Calculated properties

Crystal	Symmetry	Functional	Transverse elastic wave velocity in the polycrystal [km s⁻¹]	Debye characteristic temperature from elastic data [K]
Ca4Bi3SbSe8F4	I4mm	SevenNet-l3i5+D3(BJ) (machine-learned potential)	1.801	211.8
Ca2Sn2Se3S	I4/mmm	PBEsol	2.498	282.0
Ru3Co2RhAl6	Cmmm	PET-OMat-S (machine-learned potential)	3.730	525.8
Ba2SrAu3O6	C2/m	MACE-MPA-0 (machine-learned potential)	1.517	179.5